Computed values

- CdAlBiTe (Pca21, #29): r²SCAN+rVV10 total magnetic moment per atom 0.00 Bohr magnetons per atom
- SmZnPO (R-3m): r2SCAN meta-GGA highest principal lattice thermal conductivity (LTC) at 300 K from an r2SCAN phonon BTE calculation 10.71 W/mK
- PdGe2 (Pnnm, #58): r2SCAN meta-GGA ρ 7.92 g/cc, decomposition energy (negative if stable) 103 meV atom⁻¹, atomisation energy per atom 4.13 eV per atom, electronic DOS g(E_F) 0.34 per eV per atom
- K2LiInF6 (Fm-3m), (111) surface: r2SCAN meta-GGA (remark: perhaps lowered by a distortion) surface energy γ 0.93 J m⁻²
- Ba3Rh(CN)3 (P63/m, #176): r2SCAN meta-GGA ρ 4.55 g/cc, decomposition energy (negative if stable) -94 meV atom⁻¹, atomisation energy per atom 5.61 eV per atom
- CaAl2O4 (P21/m, #11): r²SCANh theoretical bandgap energy 6.63 eV
- Ti3Si (P42/n, #86): r2SCAN meta-GGA E_p,mid/E_p,max of the three principal plasma energies 0.60, total solar absorptance of a smooth, flat surface 45 %, visible light transmittance of a film 10 nm thick 24 %, quasi-static Q_LSPR (−ε_1/ε_2) at 633 nm 0.00, reflectivity R(λ = 633 nm) 52 %, polarization-dependent reflectance difference (633 nm) 0 points
- CuAlCl4 (P-42c), (110) surface: r²SCAN+rVV10 surface energy γ 0.27 J m⁻²
- CuNiSbS3 (P212121, #19): r2SCAN meta-GGA formation energy from the elements -0.39 eV per atom
- Mg2InSbO6 (R3, #146): Boltzmann equation in the hybrid HSE06 max/min LTC anisotropy at 300 K (DFT-HSE06 + BTE) 1.09, lattice thermal conductivity along the least conductive direction at 300 K (BTE, HSE06) 10.31 W/mK, mode-averaged phonon linewidth normalized by frequency at 300 K with the HSE06 hybrid functional 1.2 %, orientationally averaged κ_ph at T = 300 K from the BTE with HSE06 force constants 10.64 W/mK
- X2-Sc2SiO5 (C2/c, #15): r²SCAN, quasi-harmonic to first order r2SCAN-calculated average linear thermal expansivity at T = 300 K 5.1 ×10⁻⁶ K⁻¹, r2SCAN average linear TEC in the range 300–1000 K 6.5 ×10⁻⁶ K⁻¹, r2SCAN-calculated mean Grüneisen constant at 300 K 0.82, (∂P/∂T)_V at 300 K (r2SCAN) 2.00 MPa/K, r2SCAN a-axis CTE at 300 K 1.8 ×10⁻⁶ K⁻¹, linear thermal expansion coefficient along the b axis at 300 K (r2SCAN) 7.9 ×10⁻⁶ K⁻¹ [experiment: linear thermal expansion coefficient 6.65 10⁻⁶/K (ceramic, 298 to 1723 K)]
- Ga4SnO8 (C2/m, #12): r2SCAN meta-GGA theoretical bandgap energy 2.91 eV
- MnNi5 (Cmmm, #65): r²SCAN+DMFT at 600 K with a fixed double counting relative change in ρ at one-tenth of the assumed scattering rate 33 %, paramagnetic-state power factor at 600 K from dynamical mean-field theory 0.2 μW/(cm K²), κ_e(600 K) from paramagnetic DMFT 30.4 W/mK
- LiSn (Fd-3m), (100) surface: r²SCAN+rVV10 (remark: perhaps lowered by a distortion) surface energy γ 0.28 J m⁻²
- InI2 (Pnna, #52): r²SCANh theoretical smallest valence-to-conduction band separation at the same k-point 2.67 eV, theoretical band gap in the presence of spin-orbit coupling 2.60 eV, ρ 4.55 g/cc, decomposition energy (negative if stable) -21 meV atom⁻¹ [experiment: density 4.71 g/cm³ (298 K)]
- SrGe(BO3)2 (R-3), (10-14) surface: r2SCAN meta-GGA surface energy γ 0.71 J m⁻²